Computed values

At the r2SCAN+rVV10 level, a gain peak (mostly the bend of NH bonded to Hf and Si) in the infrared difference spectrum (after less before, reacting groups only, field normal to the surface, 20 cm-1 line width) of the step N-H* + HfCl4 → N-HfCl3* + HCl on α-cristobalite SiO$_{2}$(101) surface with 4.9 NH$_{2}$/nm² (computational cell 1.6 nm² in area) (remark: not checked against measurements; one of several forms of this termination; the product may have lower forms) shows an increase in infrared intensity per cell (equivalent single line of the same height) of 96 km/mol.